Simulation summary

With r2SCAN meta-GGA, we obtain for the Sr-Ag-Au-Zn compound Sr2Ag3AuZn4 (space group #115) an occupation n_4d per Ag atom of 9.9, a band center ε_4d − EF of occupied Ag states of -5.19 eV, an occupation n_5d per Au atom of 9.8, a band center ε_5d − EF of occupied Au states of -4.75 eV, an occupation n_3d per Zn atom of 10 and a band center ε_3d − EF of occupied Zn states of -7.51 eV.

With r²SCAN+U+rVV10, we obtain for the potassium chromium tin bromide K2CrSnBr6 (space group #14) an occupation n_3p per K atom of 6.0, an occupied K 3p band center relative to the valence band maximum of -13.89 eV, an occupation n_3d per Cr atom of 4.6, an occupied Cr 3d band center relative to the valence band maximum of -2.52 eV, an occupation n_5s per Sn atom of 1.9 and an occupied Sn 5s band center relative to the valence band maximum of -6.16 eV.

Calculations on NaLaUS4 (space group Imma) with r²SCAN+rVV10 yield an occupation n_5d per La atom of 1.7, an occupation n_4f per La atom of 0.2, an occupied La 4f band center relative to the valence band maximum of -2.55 eV, an occupation n_6d per U atom of 2.3, an occupation n_5f per U atom of 2.8 and an occupied U 5f band center relative to the valence band maximum of -1.41 eV.

With r²SCAN+rVV10, we obtain for C12H11BrO4 (space group #2) an occupation n_2p per C atom of 2.6, an occupied C 2p band center relative to the valence band maximum of -5.68 eV, an occupation n_1s per H atom of 0.6, an occupied H 1s band center relative to the valence band maximum of -6.03 eV, an occupation n_2p per O atom of 4.3 and an occupied O 2p band center relative to the valence band maximum of -4.94 eV.